DFT results

Within SevenNet-l3i5 (machine-learned potential), Co3Ni3Sb2 (space group P4mm) (+1% uniaxial strain along [100]) is found to have an E(ε) − E(0) of 0.555 meV per atom and a uniaxial stress (tension positive) of 1.382 GPa.

Within PET-OMat-S (machine-learned potential), zinc-blende ZnS (space group #216) (+1.5% equibiaxial strain in (110), other strain components zero) is found to have an E(ε) − E(0) of 4.591 meV per atom and a mean in-plane stress σ∥ (positive = tensile) of 2.340 GPa.

Within PBE, HfZrSi2O8 (space group #21) (+0.5% uniaxial deformation along [100]) is found to have an E(ε) − E(0) of 0.158 meV per atom and a uniaxial stress (tension positive) of 0.885 GPa.

Within CHGNet 0.3.0 (machine-learned potential), kesterite CZTS (-1% (001) biaxial strain) is found to have an E(ε) − E(0) of 0.395 meV per atom and a mean in-plane stress σ∥ (positive = tensile) of -0.293 GPa.

A two-dimensional crystal of TiSnSe4 (biaxially strained in plane by -0.75%) was studied in PET-OMAD-S (machine-learned potential), where its E(ε) − E(0) equals 0.982 meV per atom and its mean in-plane stress (σxx + σyy)/2 (negative in compression) equals -0.544 N/m.

Within PET-OMat-S (machine-learned potential), ZrMoN2 (space group #164) (+1% uniaxial deformation along [0001]) is found to have an E(ε) − E(0) of 1.100 meV per atom and a uniaxial stress (tension positive) of 3.268 GPa.

Within SevenNet-0 (machine-learned potential), A15 vanadium-gallium (+5.4% shear deformation between [001] and [110]) is found to have an E(ε) − E(0) of 5.871 meV per atom and a σ_shear of 2.551 GPa.

Within PET-MAD-S 1.6 (machine-learned potential), Cs4BaBr6 (space group #167) (+1.2% uniaxial deformation along [11-20]) is found to have an E(ε) − E(0) of 0.172 meV per atom and a uniaxial stress (tension positive) of 0.105 GPa.